Within r²SCAN, a (10-10) slab of Rb<sub>2</sub>LiCrI<sub>6</sub> (~14 Å thick, indexed on the ordered crystal's axes, outermost I replaced by Cl) is found to have an ionization potential (IP) of 5.4 eV.